* amorphous 1:4:1 indium-gallium-zinc oxide, O atom (of a hydroxyl; neighbours Ga at 1.91 Å (which has 5 O), In at 2.22 Å (5 O), Ga at 2.30 Å (5 O); H at 1.022 Å; 1.02 Å from the defect) at interstitial H (charge +1; as a hydroxyl; nearest metals Ga at 2.3 Å, In at 2.5 Å, In at 2.5 Å, Ga at 2.6 Å and Ga at 2.8 Å): r2SCAN (remark: such values missed their lab check; a learned potential made the glass; the sign means little, as η is near 1) C_Q (e²qQ/h) of ¹⁷O 3.12 MHz, asymmetry parameter η of the electric field gradient tensor 0.82
* amorphous oxide of Ga and Zn in the atomic ratio 1:1, O atom (bonded to 2 Ga and 1 Zn; 3.15 Å from the defect) at interstitial H (charge -1; as a hydroxyl; nearest metals Zn at 2.2 Å, Zn at 2.3 Å, Zn at 2.4 Å, Zn at 2.5 Å and Zn at 2.8 Å): LAK on r2SCAN geometries (remark: such values missed their lab check; a learned potential made the glass; metals trap two of the electrons; includes a lasting rearrangement of the glass) C_Q (e²qQ/h) of ¹⁷O 4.94 MHz